Simulation summary

* wurtzite GaN (space group P63mc), Sn on Ga's site next to a vacancy of Ga, charge 0, spin 1, about Cs symmetry, nucleus: Ga with 4 N at 1.93 to 1.95 Å, 1.93 Å from the atom with the most spin, mean of 2 alike: HSE06 hybrid DFT (remark: the isotropic part lacks core polarization) principal value of A(⁶⁹Ga) closest to zero -51.6 MHz, ⁶⁹Ga principal hyperfine coupling constant (second largest in magnitude) -52.7 MHz, ⁶⁹Ga principal hyperfine coupling constant (largest in magnitude) -53.6 MHz